amorphous 5:1:3 indium-gallium-zinc oxide, O atom (bonded to 3 In; 3.67 Å from the defect) at interstitial H (charge -1; as H on metal; nearest metals Zn at 1.7 Å, In at 1.9 Å, In at 2.9 Å, Zn at 3.1 Å and In at 3.5 Å)
functional: LAK on r2SCAN geometries
remark: such values missed their lab check; a learned potential made the glass; usually not the lowest form at this charge; includes a lasting rearrangement of the glass
C_Q(¹⁷O): 4.11 MHz

reaction Ir(acac)3* + O* → Ir(acac)2* + CH3C(O)2CHC(CH3)O* on Ir(211), acac: acetylacetonate
functional: harmonic transition-state theory on optB88-vdW//rev-vdW-DF2
remark: the same calculation in rev-vdW-DF2 missed its lab check on barriers; the path may rise further; only an estimate, as no saddle converged; further bonds break past the saddle
common logarithm of the rate constant of the forward reaction in s⁻¹ per site, at 200 °C and unit coverages: -12.0
common logarithm of the rate constant of the forward reaction in s⁻¹ per site, at 300 °C and unit coverages: -7.7
common logarithm of the rate constant of the forward reaction in s⁻¹ per site, at 400 °C and unit coverages: -4.7
common logarithm of the rate constant of the back reaction in s⁻¹ per site, at 300 °C and unit coverages: -23.6

gaseous [AlH2(NMe2)]2
functional: PBE0-D3(BJ)
electric dipole moment: 0.70 D
energy of the highest-lying occupied molecular orbital: -7.51 eV
calculated HOMO-LUMO energy gap: 7.16 eV
zero-point vibrational correction: 514.4 kJ mol⁻¹
standard molar entropy S°_m(298 K): 435 J/(mol K)
harmonic frequency of the strongest IR band: 735 cm^-1

Ru(0001), with a quarter layer of O in hcp hollows (2×2), surface Ru atom (bonded to O and 9 Ru, and to Br of the adsorbate; 1.1 Å below the adsorbate-free surface's top heavy atom; one of 3 alike) beside reacted SiBr4 (split into Br2Si (on O and Ru) and 2 × Br (on Ru)), coverage 0.99 per nm²
functional: PBEsol ΔSCF on r2SCAN+rVV10 geometries
remark: its lab check passed, but had no case like this; other products may be lower
Ru 3d5/2 BE (vs. E_F, one-point calibration to experiment): 280.09 eV
Ru 3d5/2 binding energy shift relative to the substrate peak: 0.10 eV

amorphous InGaZnO4 (cooled at 3 K/ps), In atom (bonded to 4 O and 1 H; to 5 O without the defect; 2.05 Å from the defect) at an O vacancy holding one H (charge +1; as H on metal; the missing O was bonded to 2 In and 1 Zn; nearest metals Zn at 1.8 Å, In at 2.1 Å, In at 2.1 Å, Ga at 3.3 Å and Zn at 3.5 Å)
functional: r2SCAN meta-GGA
remark: not checked against measurements; a learned potential made the glass; without the cell's charged background, about 0.2 eV higher per unit of positive charge; with the core hole its sign may differ
initial-state contribution to the In 1s binding energy shift from the average over In atoms in the defect-free film: 0.80 eV
initial-state contribution to the In 1s binding energy shift, referenced to the same atom with no defect present: 0.81 eV

gaseous ReH3, name: rhenium trihydride
functional: PBE0-D3(BJ)//ωB97X-D3(BJ)
remark: the singlet is spin-contaminated, so the true gap may differ much; a ground state's spin is unsure
singlet energy relative to the quintet (without ZPE): 0.56 eV

fluorine-terminated m-ZrO₂(1̄11) with a F surface density of 18.0 nm⁻², top Zr atom (originally bonded to already come out onto the surface, 6.4 Å from its site, and has 6 F) carrying 2 py (py = pyridine), in a rebuilt form of the surface, 1.33 nm² cell
functional: r2SCAN+rVV10
remark: crowded by its periodic images; includes a rearrangement of the surface; the surface has many rebuilt forms, and lower ones may exist; the surface is metastable, as it has a lower form
Bader charge of the Zr atom: 2.79 e
total net charge on the ligands (Bader): 0.32 e
outward shift of the Zr atom: -0.08 Å
minimum Zr-surface bond length: 2.17 Å
number of remaining Zr–surface bonds: 3

SrAuSi₃ in I4mm, r2SCAN structure
functional: r2SCAN+SOC + Boltzmann transport with a constant mean free path
remark: the same calculation in r2SCAN missed its lab check; so anisotropic that a polycrystal's value can lie far from the mean
ordinary low-field Hall coefficient R_H for B ∥ a at 295 K (negative for electrons): 7.62 ×10⁻¹⁰ m³/C
ordinary weak-field Hall coefficient at 295 K with the field along the c axis (negative for electron-like carriers): 6.68 ×10⁻¹⁰ m³/C
orientationally averaged weak-field ordinary Hall coefficient at 295 K: 7.30 ×10⁻¹⁰ m³/C